DFT results

compound  space group  method  result
Y$_2$TaNbO$_8$  No. 3  PBE  mean interatomic distance between niobium and its 4 nearest neighbouring atoms 1.926 angstrom; mean interatomic distance between tantalum and its 4 nearest neighbouring atoms 1.931 angstrom
NbSi$_2$C$_3$  No. 36  PBE  mean interatomic distance between niobium and its 4 nearest neighbouring atoms 2.175 angstrom
YScNb$_2$O$_8$  No. 3  PBEsol  mean interatomic distance between niobium and its 4 nearest neighbouring atoms 1.915 angstrom